{"formula": "Rh4Pd5", "sg": "I4/mmm", "xc": "PET-OMat-S (machine-learned potential)", "bulk modulus K [GPa]": 195}
{"formula": "LaYIr2Zn", "sg": "Pmmn", "case": "at 6 GPa", "xc": "DFT-PBEsol", "cell volume per atom [Å^3/atom]": 19.5}
{"formula": "Fe2AuPdNi4", "sg": "P4/mmm", "xc": "PBEsol+SOC", "net magnetization [μB per atom]": 1.11}
{"formula": "ZrMn6GaSn5", "sg": "P-6m2", "xc": "hybrid DFT (HSE06)", "calculated VBM–CBM gap [eV]": 0.00}
{"formula": "SNF", "sg": "P-421c", "xc": "r2SCAN+D3(BJ)", "remark": "doubtful: two programs disagree under rev-vdW-DF2", "cell volume per atom [Å^3/atom]": 14.0}
{"formula": "Nb3Mn5Co3Zn", "sg": "P3m1", "case": "under uniaxial strain of +0.75% in the [0001] direction", "xc": "PET-OMat-S (machine-learned potential)", "cell volume per atom [Å^3/atom]": 12.8}
{"formula": "Ni2CuSb", "sg": "P4/mmm", "xc": "DFT-PBEsol", "remark": "without LO-TO splitting", "maximum zone-center phonon frequency (no LO-TO splitting) [cm-1]": 231}
{"formula": "CsUAgSe3", "sg": "Cmcm", "xc": "hybrid DFT (HSE06)", "net magnetization [μB per atom]": 0.33}
{"formula": "WCo4Al", "sg": "F-43m", "xc": "DFT (r2SCAN)", "remark": "doubtful", "cell volume per atom [Å^3/atom]": 12.0}
{"formula": "GeHfO3", "sg": "Pm-3m", "xc": "BLYP", "remark": "doubtful", "hole effective mass (harmonic mean over directions) [m₀]": 1.661}
{"formula": "MgPb3Sn2S6", "sg": "P3m1", "case": "under biaxial strain of -1% in the (0001) plane", "xc": "SevenNet-0 (machine-learned potential)", "strain-induced change in total energy [meV/atom]": 0.951, "mean biaxial stress (tension positive) [GPa]": -0.612}
{"formula": "Cu2Ni2TeO6", "sg": "C2/m", "xc": "DFT (r2SCAN)", "net magnetization [μB per atom]": 0.35}
{"formula": "ScAl6GaN8", "sg": "P3m1", "case": "+3.6% uniaxial deformation along [0001], cell otherwise fixed", "xc": "DFT (r2SCAN)", "mean nearest-neighbour distance [Å]": 1.933, "shortest bond length from Sc to its first coordination sphere [Å]": 2.024, "first-shell Sc bond distance (max.) [Å]": 2.216}
{"formula": "CdB2C8N8", "sg": "P-3m1", "xc": "rev-vdW-DF2", "cell volume per atom [Å^3/atom]": 16.3}
{"formula": "Mn2Fe3Co2Pt", "sg": "C2/m", "case": "+1.2% uniaxial strain along [001]", "xc": "PET-OMat-S (machine-learned potential)", "cell volume per atom [Å^3/atom]": 12.6}
{"formula": "V2CO", "sg": "P63/mmc", "xc": "DFT (r2SCAN)", "bulk modulus K [GPa]": 271}
{"formula": "A7 P", "sg": "R-3m", "case": "-1% uniaxial strain along [1-100]", "xc": "DFT (r2SCAN)", "electronic DOS in a window of about ±0.2 eV centered on the Fermi energy [states/eV per atom]": 0.148}
{"formula": "ReCo2Ge", "sg": "Fm-3m", "case": "keeping the MnCo2Ge lattice", "xc": "r2SCAN-L", "net magnetization [μB per atom]": 0.98}
{"formula": "MgTaNi2", "sg": "P4/mmm", "xc": "DFT-PBEsol", "remark": "without LO-TO splitting", "maximum zone-center phonon frequency (no LO-TO splitting) [cm-1]": 273}
{"formula": "Cd2SiO4", "sg": "Pbam", "xc": "DFT-PBEsol", "modulus of rigidity (Hill average) [GPa]": 59.35, "polycrystalline Young's modulus (Hill) [GPa]": 160.7, "Poisson's ratio from the Hill-averaged bulk and shear moduli": 0.354, "v_L (polycrystal) [km/s]": 6.151, "polycrystalline transverse sound velocity [km/s]": 2.926}
{"formula": "YB12", "sg": "Fm-3m", "xc": "DFT (LDA)", "calculated VBM–CBM gap [eV]": 0.00, "measured": "band gap 0 eV (a metal, no gap)"}
{"formula": "LiSc2NbO6", "sg": "P21/c", "xc": "DSH", "calculated VBM–CBM gap [eV]": 6.23}
{"formula": "AgGaOS", "sg": "P21/c", "xc": "DFT-PBEsol", "hole effective mass (harmonic mean over directions) [m₀]": 0.994, "median ħω of optical transitions [eV]": 5.442}
{"formula": "V5RhZn2", "sg": "P-4m2", "xc": "MACE-MPA-0 (machine-learned potential)", "stiffness matrix element C44 [GPa]": 42.66, "Poisson's ratio from the Hill-averaged bulk and shear moduli": 0.332, "v_L (polycrystal) [km/s]": 5.390, "polycrystalline transverse sound velocity [km/s]": 2.705, "θ_D from the mean sound velocity [K]": 379.8}